DFT results

optB88-vdW//rev-vdW-DF2 gives the reaction SiH3CH3* → CH3* + SiH3* on Si-terminated NiSi2(111) precovered with 1.7 PF3 per nm² (1.15 nm² cell) (remark: the same calculation in rev-vdW-DF2 missed its lab check on clean surfaces' barriers; it binds differently on the clean surface) a transition-state energy relative to that on the clean surface, both referenced to the gas phase of -0.08 eV. PBEsol on HSE06 geometries gives the zirconium–lanthanum complex (Zr(Al)–La(Al)) in sapphire (Al2O3) (charge -1, spin 1, about C1 symmetry, nucleus: Zr with 6 O at 2.08 to 2.24 Å, part of the defect and with the most spin) (remark: hardly checked against measurements for such a metal; much of the isotropic part may be the PAW potential's error; the isotropic part is numerically unsure by about 3 MHz; the orbital term is left out, and may be large; the isotropic part lacks core polarization) an isotropic hyperfine parameter a for zirconium-91 of 38.9 MHz. DD-PBE0 gives the F_O defect in a-In-Ga-Zn-O with a cation ratio of In:Ga:Zn = 5:1:3 (at an O site originally bonded to Zn at 1.91 Å, Zn at 1.98 Å, In at 2.29 Å, In at 2.50 Å) (remark: a learned potential made the glass; not checked against measurements; one site in one model; includes a lasting rearrangement of the glass) a Fermi level, counted upwards from the conduction band minimum, at which the ion takes two electrons and parts into a neutral O vacancy and a distant ion (charge +1) of 1.05 eV. RPBE//rev-vdW-DF2 predicts that Cl transfer to the surface (SiCl4* → SiCl3* + Cl*) on the Si-terminated Mo3Si(110) slab with a preadsorbed F layer of 14.8 atoms nm⁻² (1.35 nm² cell) (remark: the layer has a lower arrangement that the search missed; the barrier may be too high, as the path starts above the reactants' lowest state; the surface itself rearranges; the layer rearranges into a higher form than its reference, and a lower one may exist; may include a further rebuilding of the surface; no saddle was found on the path; the clean surface's value is doubtful) has a gas-referenced peak energy of the proposed pathway relative to that on the bare surface of 2.80 eV. rev-vdW-DF2 gives CH3CH* → CH2CH* + H* on Si-terminated HfSi(210) (b < c < a) (remark: not checked against measurements) a reaction energy at infinite separation of the adsorbed species of 0.39 eV. HSE06 on r2SCAN geometries predicts that an O atom (bonded to 1 Ga and 2 Zn; 2.86 Å from the defect) at an O vacancy holding one H (charge +1; as H on metal; the missing O was bonded to 3 Ga; nearest metals Ga at 1.6 Å, Ga at 2.7 Å, Ga at 3.2 Å, Ga at 3.4 Å and Zn at 3.4 Å) in amorphous Ga-Zn-O with Ga:Zn = 2:1 (remark: such values missed their lab check; a learned potential made the glass; the sign means little, as η is near 1) has a ¹⁷O quadrupole coupling constant (C_Q) of 4.93 MHz. RPBE//rev-vdW-DF2 gives CH2CHCCH on Rh(100) (remark: the same calculation in rev-vdW-DF2 missed its lab check) an adsorption energy (negative values indicate binding) of -2.74 eV and a ΔEf [CH4(g)/H2(g) reference] of 4.38 eV. HSE06 on r2SCAN geometries gives an O atom (bonded to 3 Ga at 1.89 to 1.94 Å) (the higher in coupling of 2 such) in amorphous Ga-Zn oxide (Ga:Zn = 5:1) (defect-free, quenched sample 6) (remark: such values missed their lab check; a learned potential made the glass) a ¹⁷O quadrupole coupling constant (C_Q) of 7.02 MHz. PBE0-D3(BJ)//ωB97X-D3(BJ) gives the gas-phase reaction Ru(cyclo[CHCHCHCHN])(EtCp) + Si(NH2)4 → Ru(cyclo[CHCHCHCHN])(NHSi(NH2)3) + EtCpH (second reactant: a molecular model of an amino group; surface modeled: silicon nitride; EtCpH: 1-ethylcyclopentadiene) (remark: not checked against measurements; the saddle lies below the separated products; another of the model's groups binds in the highest saddle, which may lie too low) a ΔH‡(298 K) relative to separated reactants on the singlet surface of 172.0 kJ mol⁻¹. HSE06 predicts that a cobalt atom occupying a scandium lattice site (Co(Sc)) in cubic Sc2O3 in Ia-3, No. 206 (on the 8a site with 6 O neighbours at a mean 2.12 Å, with the pure elements as reservoirs) (remark: a hybrid suits this metal reservoir poorly; not checked against measurements) has an E_form (EF at midgap) of 5.91 eV, a stable charge state q at midgap EF of -1 e, an energy of formation for net charge +4 with the electron chemical potential at the VBM of 5.22 eV, an energy of formation for net charge +3 with the electron chemical potential at the VBM of 5.33 eV, an energy of formation for net charge +1 with the electron chemical potential at the VBM of 5.58 eV and an energy of formation for net charge 0 with the electron chemical potential at the VBM of 6.63 eV. PBEsol ΔSCF on r2SCAN+rVV10 geometries gives an F atom (bonded to Hf of the surface) of reacted HF (split into F (on Hf) and H (on O)) on OH-terminated m-HfO2(001) (7.6 bridging OH nm⁻²) (coverage 0.95 per nm²) (remark: not checked against measurements; other products may be lower) a ΔBE(F 1s) vs. F bonded to H in HF(g) of -5.26 eV. r²SCAN gives the lithium–silver complex (Li(i)–Ag(Zn)) in wurtzite ZnO (charge 0, atom: O with 3 Zn at 1.92 to 1.94 Å and 1 Ag at 2.16 Å, 2.2 Å from the defect) a ground-state q_Bader(O) of -1.22 e and an O Bader charge variation ΔQ with respect to the perfect lattice of 0.05 e. LAK on r2SCAN geometries predicts that an In atom (neighbours O at 2.11, 2.22, 2.27 and 2.42 Å; nearest metal Zn at 3.22 Å; 2.07 Å from the defect) with the most spin in its sphere at an O vacancy holding one H (charge 0; as H on metal; the missing O was bonded to 1 In, 1 Ga and 1 Zn; nearest metals Ga at 1.9 Å, Zn at 2.0 Å, In at 2.1 Å, In at 3.2 Å and In at 3.2 Å) in amorphous indium gallium zinc oxide with an atomic ratio of In:Ga:Zn = 2:3:1 (remark: a learned potential made the glass; it may ionize in a larger cell; this form is never the stable one in HSE06) has a local s spin magnetization inside the PAW sphere of 0.255 electrons, a p-orbital spin population in the atom's PAW sphere of 0.077 electrons and a d component of the site-projected spin magnetisation (PAW sphere) of -0.007 electrons. HSE06 predicts that the germanium–fluorine complex (Ge(La)–F(O)) in A-La2O3 (charge -1, spin 1/2, on the O site with 4 La at a mean 2.39 Å, about C1 symmetry, nucleus: La with 7 O at 2.34 to 3.10 Å, 3.72 Å from the atom with the most spin) (remark: this charge is never the stable one; the isotropic part lacks core polarization) has a ¹³⁹La A-tensor principal component (smallest in magnitude) of 6.45 MHz, an intermediate-magnitude principal value of the ¹³⁹La hyperfine tensor of 6.82 MHz and a ¹³⁹La A-tensor principal component (largest in magnitude) of 16.0 MHz. HISS + transition-state theory with a kT/h prefactor gives a regular Hf-O bond near the interface of orthorhombic HfO2(100) on amorphous SiO2 (0.6 Å into the orthorhombic HfO2 from interface 1, total charge 0, reaction: Hf-O + HF → Hf-F + H-O) (remark: one path at one site in one model; not checked against measurements) an order of magnitude, log10(k/s⁻¹), of the forward rate with zero-point vibrational energy correction at 125 °C of 8.8, an order of magnitude, log10(k/s⁻¹), of the forward rate with zero-point vibrational energy correction at 400 °C of 10.7, a log10(k_rev/s⁻¹) with zero-point energy correction at 125 °C of 5.2 and a log10(k_rev/s⁻¹) with zero-point energy correction at 400 °C of 8.6. HSE06 gives B on N's site in h-BN in P63/mmc (at the measured lattice, charge +1, spin 1/2, about C1 symmetry, nucleus: N with 3 B at 1.44 to 1.47 Å, 2.56 Å from the atom with the most spin) (remark: the state is in doubt) a p-orbital spin population in the atom's PAW sphere of 0.040 electrons. optB88-vdW//rev-vdW-DF2 predicts that the reaction cyclo[CH(SiI3)CHCHCHCH]* → (Cp)* + SiI3* on Si-terminated ZrSi2(021) (axes c < a < b) (remark: not checked against measurements) has a reaction energy at infinite separation of the adsorbed species of -0.59 eV. r2SCAN with HSE06 band edges predicts that interstitial cobalt (Co(i)) in ferroelectric orthorhombic ZrO2 (remark: a lower state may be missing; a further charge may be stable) has a lowest value of q among the stable charge states of -3 e. HSE06 gives Sn on Ga's site next to a vacancy of Ga in beta-Ga2O3 in C2/m (charge -1, spin 1/2, on the Ga site with 4 O at a mean 1.84 Å and the Ga site with 4 O at a mean 1.84 Å, about Cs symmetry) (remark: this charge is never the stable one) an integrated spin density summed over all Ga sites of -0.02 electrons, an integrated spin density summed over all O sites of 1.02 electrons and an integrated spin density summed over all Sn sites of 0.00 electrons. HSE06 on r2SCAN geometries gives an O atom (bonded to 2 Ga; 3.30 Å from the defect) at an O vacancy holding one H (charge +1; as H on metal; the missing O was bonded to 3 Ga; nearest metals Ga at 1.9 Å, Ga at 2.3 Å, Ga at 2.7 Å, Ga at 2.9 Å and Ga at 2.9 Å) in amorphous In-Ga-O with In:Ga = 1:2 (remark: such values missed their lab check; a learned potential made the glass) a ¹⁷O quadrupole coupling constant (C_Q) of -7.27 MHz. B3LYP-D4/C-PCM gives the first intermediate in the aqueous cleavage of the Ge-Ge bond of Ge(OH)F2-GeH3 (a cluster model of germanium) by HF2⁻ (3 further explicit waters, etchant at 1 mol/L, associative path; at this point: adduct) a Ge–Ge_LG distance (LG: leaving group) of 2.438 angstrom. r2SCAN+rVV10 predicts that SiH3(NMe2) adsorbed on bare 4H-SiC(11-20) (coverage 0.93 per nm², intact) (remark: at best metastable, as a reacted form is lower in r2SCAN+rVV10) has a net charge of the adsorbed species by Bader partitioning of -0.05 e and a change in vacuum level on adsorption of -1.37 eV. rev-vdW-DF2 predicts that one rhodium atom incorporated on the titanium sublattice of TiSi at 0.8 Å below the Si/Ti-terminated (210) face (axes b < c < a) has a height of the rhodium atom over the uppermost atoms of the pristine surface of -1.01 angstrom, a Rh offset from the lattice site of 0.17 angstrom, a closest rhodium–silicon contact distance of 2.35 angstrom, a q_Bader(Rh) of -0.78 e and a largest atomic displacement in the host lattice of 0.10 angstrom. r2SCAN+rVV10 predicts that a freestanding (110)-oriented rutile GeO2 (P42/mnm) film 4 cation layers thick (2×1 cell, with 1 × (O replaced by 2 F) on each face per 36 Å² cell) (remark: not checked against measurements; the k-mesh can miss a band edge) has an ionisation potential averaged over the two faces of 9.04 eV, a depth of the conduction band minimum below the vacuum level, averaged over both faces of 6.50 eV and a calculated band gap (counting any surface states) of 2.55 eV.